Computed values

r2SCAN meta-GGA run on Sn3Cd3Se5Te (P4mm) finished: N(E) within ~0.4 eV of EF = 0.149 states/eV per atom
G0W0+BSE run on cubic Kr (Im-3m) finished: ground-state direct-exciton binding energy = 2.085 eV, optical gap (lowest bright exciton) = 9.233 eV, index of refraction at 589 nm (excitons included) = 1.378 [experimental value: Kr (fcc, Fm-3m): exciton binding energy = 1.53 eV (Wannier series Rydberg, fitted for n >= 2); Kr (solid, Fm-3m): refractive index = 1.346 (at 546.1 nm, solid at the triple point)]